Crystal, Space group, Theory, Result
triclinic TaTiSbO₆, "P1̄, No. 2", r2SCAN meta-GGA, average Bader volume of Ti 7.0 Å3; average Bader volume of Ta 9.1 Å3; average Bader volume of Sb 18.0 Å3; average Bader volume of O 12.7 Å3
chalcopyrite MgSiP₂, -, r2SCAN meta-GGA, avg. Bader charge (Mg) 1.62 e; avg. Bader charge (Si) 2.14 e; avg. Bader charge (P) -1.88 e
In2Ta3Te6, R32, r2SCAN+rVV10, unscreened Drude plasma energy 1.89 eV; lowest bare plasma energy over all polarisations 1.23 eV; lowest volume plasmon energy E_p 17.43 eV; absorptance averaged over the solar spectrum in the opaque limit 60 %; visible light transmittance of a 10 nm film 33 %; width of the hyperbolic region 0.00 eV
cubic Mn-Ru-Pd-Al compound MnRuPdAl, "F4̄3m, No. 216", r2SCAN meta-GGA, Al 3p PDOS per atom integrated over occupied states 2.3; centre of gravity of the occupied Al 3p states with respect to the Fermi energy -3.73 eV
BaCuGaF6, C2, HSE06 hybrid DFT, computed minimum vertical gap between the valence and conduction bands 3.52 eV; computed SOC-corrected band gap 3.36 eV
tetragonal scandium cobalt germanide ScCo₂Ge₂, "I4/mmm, No. 139", r2SCAN meta-GGA, atomic volume 14.6 A^3/atom
monoclinic TiCsP₂O₇, "P2₁/c, No. 14", r2SCAN+U, band-gap shift per unit pressure -7.5 meV/GPa; computed hydrostatic deformation potential of the gap (dE_g/dlnV) 0.44 eV; computed volume deformation potential of the minimum direct band gap 0.61 eV; d ln μ/d ln V of the magnetic moment μ 0.05; K 57.7 GPa
NbCo4B2, Cmmm, r2SCAN meta-GGA, heat of formation -0.26 eV atom⁻¹
Pt7Ge2B2, Cmmm, r2SCAN meta-GGA, atomic volume 14.6 A^3/atom
orthorhombic strontium cobalt iron oxide Sr₂CoFeO₆, "Cmmm, No. 65", HSE06 hybrid DFT, computed single-spin-channel band gap 1.23 eV
Y3Ni7B2, P63/mmc, r2SCAN meta-GGA, L* (CIELAB colour) 79; CIE a* 2; b* coordinate in CIELAB colour space 1; C* 3
monoclinic Sr-Pd-Ga-Sn compound Sr₂Pd₆GaSn, "C2/m, No. 12", r2SCAN meta-GGA, imaginary part of the interband dielectric function at 0.5 eV 52; imaginary part of the interband dielectric function at 0.75 eV 35; imaginary part of the interband dielectric function at 1 eV 22; imaginary part of the interband dielectric function at 1.25 eV 16; imaginary part of the interband dielectric function at 1.5 eV 16; imaginary part of the interband dielectric function at 2 eV 17